Simulation summary

## luzonite-type In$_{0.25}$Ga$_{0.75}$N
DFT (LDA) results
ΔH$_f$: -0.54 eV atom⁻¹

## Ag$_3$SeF in #146, on the lattice of Ag3SF
DFT-HSE06 results
computed E$_{gap}$: 1.27 eV

## Si$_5$C in #156, +0.8% biaxial strain in the (0001) plane
DFT-PBEsol results
volume: 16.8 Å³/atom

## IrRhHgGa in F-43m
optB86b-vdW results
volume: 15.6 Å³/atom

## In$_2$Ga$_3$AlAs$_6$ in #25
PET-MAD-S 1.6 (machine-learned potential) results
volume: 24.6 Å³/atom

## Rb$_2$HgGeSe$_4$ in #121
PET-OMAD-S (machine-learned potential) results
ΔH$_f$: -0.69 eV atom⁻¹

## Ga4AlP5 in R3m
rMS-RPBEl results
effective mass of electrons: 0.37 mₑ

## Mg2Cd3HgTe6 in P3m1
DFT-PBEsol results
computed direct band gap: 0.509 eV

## YZr$_2$Rh$_3$ in #123
PET-OMat-S (machine-learned potential) results
modulus of rigidity (Hill average): 35.79 GPa
isotropic Young's modulus in the Voigt–Reuss–Hill (VRH) scheme: 98.14 GPa
elastic tensor component C$_{11}$: 164.2 GPa
elastic tensor component C$_{12}$: 111.5 GPa
elastic tensor component C$_{13}$: 103.1 GPa
elastic tensor component C$_{33}$: 178.3 GPa

## HfCu$_3$S$_4$ in #121
DFT-PBEsol results
frequency of the lowest Γ-point optical mode (negative values denote imaginary frequencies): 42.72 cm^-1

## LiLu2RuO6 in P21/c
DFT-HSE06 results
computed E$_{gap}$: 2.22 eV

## Ga4PAsSb2 in I-4
r2SCAN+D3(BJ) results
computed direct band gap: 0.896 eV

## TaMo$_2$N in #65
DFT-HSE06 results
remark: without LO-TO splitting
ω$_{max}$(Γ): 647 cm^-1

## La2TaNb3Ir4 in C222
SCAN results
remark: doubtful: it includes the strain energy of another functional's geometry
ΔH$_f$: -0.75 eV atom⁻¹

## Co$_3$Ni in #221, at 6 GPa
DFT-PBEsol results
total magnetic moment per atom: 1.38 μ_B/atom

## KRbTe in #216
DFT-PBEsol results
VRH Poisson's ratio: 0.302
longitudinal sound speed in the polycrystalline material: 2.696 km/s
polycrystalline transverse sound velocity: 1.435 km/s
elastic Debye temperature θ$_D$: 132.1 K